Al substituting for Si in SrAg2GeSi (I4mm) (1 in 5) was studied in r²SCAN+SOC, where its DOS near E_F (about ±0.4 eV) equals 0.327 states/eV per atom.

Pb on the Ti site (Pb_Ti) in FeB-type TiB (x_Pb = 12.5%) was studied in HSE06, where its DOS near E_F (about ±0.4 eV) equals 0.327 states/eV per atom.